| crystal | theory | level above the valence edge [eV] | barrier to hole capture [eV] | log10 of the hole capture coefficient [cm³/s] | DLTS peak temperature [K] |
|---|---|---|---|---|---|
| carbon in GaN | VASP (PBE) | 0.4524 | 0.0951 | -5.49 | 198 |